{"formula": "Sc2YN3", "sg": "P-3m1", "case": "Ti incorporated on the Sc sublattice (TiSc), 1 in 8", "xc": "PBE", "remark": "doubtful: it includes the strain energy of another functional's geometry", "substitution energy [eV]": 0.4}
{"formula": "Bi2Sb2SeS3Te2", "case": "neutral S-on-Sb antisite (3-fold site) in a sheet, 20-atom cell, from the pure elements", "xc": "SevenNet-0 (machine-learned potential)", "formation energy [eV]": 1.2}
{"formula": "antifluorite Li2Te", "sg": "Fm-3m", "case": "(110) surface, 11.5 Å film", "xc": "r2SCAN+D3(BJ)", "remark": "doubtful: it includes the strain energy of another functional's geometry", "surface energy [J/m2]": 0.5}
{"formula": "ordered Sn0.75Ge0.25S0.25Se1.75", "sg": "Pm", "case": "freestanding sheet, 2 layers", "xc": "LDA", "electron affinity [eV]": 5.8}
{"formula": "HfTi2CN2", "sg": "P3m1", "xc": "PBE", "density of states within about 0.4 eV of the Fermi level [states/eV per atom]": 0.357}
{"formula": "PbZr2Si(100) surface", "sg": "Pmn21", "case": "4.0 Å film", "xc": "PBE", "surface energy [J/m2]": 1.2}
{"formula": "AlAg(11-20) surface", "sg": "P-6m2", "case": "5.9 Å film", "xc": "PBE", "surface energy [J/m2]": 0.8}
{"formula": "TaC", "sg": "Immm", "xc": "r²SCAN", "density of states within about 0.4 eV of the Fermi level [states/eV per atom]": 0.296}
{"formula": "WSiC2", "sg": "P63mc", "case": "neutral Si vacancy, 32-atom cell", "xc": "PBEsol", "mean outward shift of the defect site's first shell of neighbours [Å]": 0.202, "largest shift of a host atom [Å]": 0.337}
{"formula": "ordered BiSb3Se0.5S5.5", "sg": "Pm", "xc": "MACE-MPA-0 (machine-learned potential)", "remark": "doubtful: it includes the strain energy of another functional's geometry", "energy of mixing from BiSb3Se6 and BiSb3S6 in the Cm structure [meV/atom]": -0.471}
{"formula": "ordered Si2.5Ge0.5C2", "sg": "Cm", "case": "P incorporated on the Si sublattice (PSi) (site 3 of 5), 1 in 15", "xc": "r2SCAN+D3(BJ)", "density of states within about 0.4 eV of the Fermi level [states/eV per atom]": 0.127}
{"formula": "Pb3MgI8", "sg": "P2/m", "xc": "HSE06@PBE", "calculated band gap [eV]": 3.0}
{"formula": "Ga2Al2AsSb3", "sg": "R3m", "case": "Si substituting for Al (site 1 of 2), 1 in 8", "xc": "PBEsol", "substitution energy [eV]": 1.1}
{"formula": "NiLiO6I", "sg": "P312", "xc": "PBE", "remark": "doubtful", "static dielectric constant": 16}
{"formula": "δ-dinickel silicide(100) surface", "case": "9.8 Å film", "xc": "PW91", "density of states within about 0.2 eV of the Fermi level [states/eV per atom]": 0.479}
{"formula": "Na2H8AsPO10", "sg": "Pm", "xc": "HSE06", "remark": "doubtful: it includes the strain energy of another functional's geometry", "energy of mixing from NaH4AsO5 and NaH4PO5 in the P21/m structure [meV/atom]": 0.694}